DFT results

We ran AM05 on calcium scandate (Fd-3m, cubic) and found that its harmonic average of the effective mass of holes over crystal directions is 1.543 m_e. When FrBa2F5 (I4/mmm, tetragonal) (on the lattice of FrPb2F5) is calculated with DD-r²SCANH, the calculated smallest direct gap is 10.43 eV. When Zr2ZnN (Cmcm, orthorhombic) is calculated with r²SCAN+D3(BJ)+SOC, the formation energy per atom is -1.19 eV/atom. We ran MN15 on Ga2PSb (I-42d, tetragonal) and found that its calculated smallest direct gap is 2.816 eV. We ran OFR2 on CrB-type yttrium monosilicide (-0.8% uniaxial strain along [100]) and found that its density of states within about 0.2 eV of the Fermi energy is 0.514 states/eV per atom, its average band velocity magnitude at E_F is 4.451 10⁵ m/s, its E_strained − E_unstrained is 0.750 meV atom⁻¹ and its longitudinal stress in uniaxial tension (+) or compression (−) is -1.180 GPa. When sodium hexachlorozirconate (R-3, rhombohedral) is calculated with DFT (LDA), the lowest optical-branch frequency at the BZ center (negative for an imaginary mode) is 41.43 cm⁻¹. When AlSc3Ru2 (P4/mmm, tetragonal) is calculated with DFT-PBEsol, the lowest optical-branch frequency at the BZ center (negative for an imaginary mode) is 110.4 cm⁻¹, the ρ_ab (phonon-limited, 300 K) is 8.270 micro-ohm cm, the phonon-limited electrical resistivity ρ_c at 300 K is 13.83 micro-ohm cm, the e-ph coupling constant is 0.243 and the electronic MFP λ_e (T = 300 K) is 13.66 nm. We ran DFT-r2SCAN on kesterite copper magnesium tin sulfide and found that its density is 4.014 g/cm^3, its average nearest-neighbour interatomic distance is 2.341 Å, its lattice parameter a is 5.459 Å, its c lattice constant is 11.06 Å and its mean Mg-site bond distance (CN = 4) is 2.443 Å. When LaRu2Si2N (I4/mmm, tetragonal) (+1.5% uniaxial strain along [110]) is calculated with optB88-vdW, the density of states within about 0.2 eV of the Fermi energy is 0.246 states/eV per atom, the E_strained − E_unstrained is 1.856 meV atom⁻¹ and the longitudinal stress in uniaxial tension (+) or compression (−) is 2.599 GPa. When LGSe (P-4m2, tetragonal) is calculated with DFT-PBEsol, the compression modulus is 42 GPa. We ran HISS on BaCu2BP (I4mm) and found that its calculated energy gap is 0.00 eV. We ran DFT-r2SCAN on Nb5Ni (P4/mmm, tetragonal) (remark: without LO-TO splitting) and found that its maximum zone-center phonon frequency (no LO-TO splitting) is 227 cm⁻¹.